DFT results

β-Si3N4, Mg–vacancy complex (Mg_Si–V_N), charge 0, spin 1/2, on the N site with 3 Si at a mean 1.73 Å, about Cs symmetry, nucleus: Si with 3 N at 1.69 Å, 3.42 Å from the atom with the most spin by HSE06 hybrid DFT (remark: this charge is never the stable one; the isotropic part lacks core polarization) → isotropic hyperfine constant a(²⁹Si) -127 MHz, anisotropic ²⁹Si hyperfine constant b (A∥ = a + 2b) -18.5 MHz
Ir in Fm-3m, in biaxial tension in (100), equal strains in the plane, free along its normal by DFT (PBEsol) (remark: past the first instability in r2SCAN) → mean in-plane Cauchy stress at a biaxial strain of 8% 35.8 GPa, mean in-plane Cauchy stress at a biaxial strain of 10% 39.2 GPa, mean in-plane Cauchy stress at a biaxial strain of 11.1% 39.8 GPa, mean in-plane Cauchy stress at a biaxial strain of 12% 39.5 GPa, mean in-plane Cauchy stress at a biaxial strain of 12.5% 38.4 GPa, mean in-plane Cauchy stress at a biaxial strain of 13% 36.9 GPa
bilayer of WSSe (Se-W-S from the bottom) on MoSSe (Se-Mo-S from the bottom) sliding from AbA BcB to AbA CaC stacking, stacking order: bottom → top, anions: uppercase, in-plane lattices: strained to match by DFT-LDA (remark: not checked against measurements; the LDA lacks long-range dispersion) → binding energy between AbA CaC-stacked layers 13.62 meV Å⁻²
gaseous B(OMe), name: methoxoboron by ωB97M-V without VV10//ωB97X-D3(BJ) (remark: not checked against measurements) → orientationally averaged static electronic polarizability 5.65 Å³
polar orthorhombic (Pca21) Hf0.5Zr0.5O2 with Sm on 6.25% of the cation sites and compensating vacancies on 1.56% of the O sites, all stresses relaxed to zero, one SQS model Hf15Zr15Sm2O63, homogeneous (not domain-wall) switching with polar and spacer layers swapped by r²SCAN+rVV10 (remark: this method missed its lab check; real films switch at far lower fields) → E_c (intrinsic, max. path slope, forward) 10.7 MV/cm, homogeneous-switching coercive field from the path's steepest slope, backward 7.4 MV/cm
hydroxylated monoclinic HfO2(-111), with 2.3 terminal OH and 2.3 bridging OH per nm², band of the Hf-O stretch of OH bonded to Hf (mixed with the torsion of OH bonded to Hf; one mode per cell) at the reacting site before the step OH* + aniline → NHPh* + H2O, 1.3 nm² cell by DFT (PBEsol) → average length of the stretching bonds 2.049 angstrom
Ca-substituted m-phase HfO2 (P21/c) with a Ca cation fraction of 3.12% and a compensating O-vacancy fraction of 1.56%, unstressed, disorder represented by a single Hf31CaO63 quasirandom cell by r²SCAN+rVV10 → ⟨Z*⟩ of Ca 2.54 e, ⟨Z*⟩ of Hf 5.11 e, ⟨Z*⟩ of O -2.55 e
Pca21-phase ZrO2 in which Ce fills adjacent cation planes normal to b in turn, on 6.25% of the cation sites, Zr30Ce2O64 cell at its equilibrium lattice parameters by HSE06 hybrid DFT → mean static dielectric constant at fixed strain 26.2, ε_aa(0) at fixed strain, a being the long axis 21.8, b-axis static k value at fixed strain 27.9, static dielectric constant parallel to the polarization axis c at constant strain 28.8
reaction Al(iPr-amd)Cl2* → Al(iPr-amd)Cl* + Cl* on Al/Co-terminated CoAl(110), iPr-amd: N,N'-diisopropylacetamidinate by RPBE//rev-vdW-DF2 (remark: this method puts whole depositions too far uphill; the program warned about an electronic state) → reaction energy relative to isolated adsorbed species, without coadsorbate interactions -1.50 eV
a-InGaZnO4 (cooling rate 3 K/ps), O atom (of a hydroxyl; neighbours Zn at 1.97 Å (which has 4 O), In at 2.12 Å (6 O); H at 0.971 Å; 0.97 Å from the defect) at interstitial H (charge +1; as a hydroxyl; nearest metals Zn at 2.4 Å, In at 2.7 Å, Zn at 2.9 Å, Ga at 3.0 Å and Zn at 3.0 Å) by LAK ΔSCF on r²SCAN geometries (remark: a learned potential made the glass; includes a lasting rearrangement of the glass; without the cell's charged background, about 0.2 eV higher per unit of positive charge) → O 1s core-level binding energy shift relative to the O average in the defect-free film 1.27 eV
quartz (SiO2) in P3_221, Mg at the Si position, net magnetization 1 μB (q = -1), 0 μB (q = -2) by HISS (remark: the carrier changes its orbital on the way; such barriers missed their lab check, and real ones can be far lower) → ΔE_b for electron capture, q = -1 (classical, from potential energy curves along the configuration coordinate) 1.88 eV, Marcus barrier height for electron trapping at the defect with charge -1 2.38 eV, nonradiative hole capture barrier in the Marcus approximation, charge state -2 before capture 0.81 eV
gaseous B(CF3)2⁻, anion of: bis(trifluoromethyl)boron by ωB97M-V//ωB97X-D3(BJ) (remark: a ground state's spin is unsure) → ground-state multiplicity 3
gas-phase fragmentation of the CF2Cl⁻ anion to F⁻ and neutral CFCl by ωB97M-V//ωB97X-D3(BJ) (remark: not checked against measurements) → fragmentation energy at 0 K 2.66 eV
amorphous Al2O3 with 7.2 OH per nm², reaction [C4H9O3P]H* + Mo(NtBu)2(NMe2)2 → [C4H9O3P]Mo(NtBu)2(NMe2)* + HNMe2 (Mo(NtBu)2(NMe2)2 = bis(tert-butylimido)bis(dimethylamido)molybdenum) at a full inhibitor layer of butylphosphonic acid (bound by BuPO3H2 + OH* → PC4H10O3* + H2O; 5.4 per nm²), less one molecule per cell,, 1.11 nm² cell, gas at 10 Pa by transition-state theory on rev-vdW-DF2//r²SCAN+rVV10 (remark: not checked against measurements; a chelated product may be lower; an upper limit; crowded by its periodic images; one patch of a glass that a learned potential made; the reference layer relaxed to a lower form; the slab has a lower form; with estimated vibrations) → log10 of the net rate per site in s⁻¹ at 150 °C, ignoring competing reactions 4.2, log10 of the net rate per site in s⁻¹ at 250 °C, ignoring competing reactions 4.1, log10 of the net rate per site in s⁻¹ at 350 °C, ignoring competing reactions 4.0
monocation [Fe(C2H4NO2)2(H2O)2]⁺ in water solution, octahedral, sextet, ligand bound by 2 amine N and 2 carboxyl O; ligand, in any protonation state: glycinate by ωB97M-V/SMD//B3LYP-D4 with no outer waters → Fe partial atomic charge (IAO) 1.90 e, mean intrinsic atomic orbital charge per glycinate ligand -0.57 e, mean IAO charge of the aqua ligands 0.12 e, q_IAO(most positive H) 0.448 e, electron spin population at the iron centre 4.31
the aqueous cleavage of the Ge-O bond of Ge(OH)2F-OGe(OH)3 (a cluster model of GeO2) by HCl, 3 further explicit waters, etchant at 1 mol/L, its parts already together, associative path by ωB97M-V/SMD//B3LYP-D4 (remark: this method missed its lab check) → ΔE_elec of the reactant complex vs. separated reactants -61.6 kJ/mol, electronic energy of TS1 (Ge–Cl bond formation) relative to the isolated reactants -57.2 kJ/mol, electronic energy of adduct IM1 with respect to the separated reactants -73.7 kJ/mol, relative electronic energy of TS2 (H transfer, separated reactants as zero) -57.0 kJ/mol, electronic energy of the adduct intermediate IM2 with respect to the separated reactants -64.9 kJ/mol, electronic energy change from the separated reactants to transition state 3 (Ge-O bond dissociation) -46.1 kJ/mol